According to r²SCAN on HSE06 geometries, a complex of hafnium replacing indium and a vacancy on the gallium sublattice ($\mathrm{Hf_{In}}$–$\mathrm{V_{Ga}}$) in IGZO (InGaZnO$_{4}$) (P2/m) (Ga and Zn ordered in rows, charge -1, spin 1/2, on the In site with 6 O at a mean 2.19 Å, about C1 symmetry, nucleus: Zn with 4 O at 1.95 to 2.00 Å, 1.96 Å from the atom with the most spin, the higher in isotropic coupling's size of 2 such) (remark: the sign means little, as η is near 1) has an eQV_zz/h (⁶⁷Zn) of 9.51 MHz.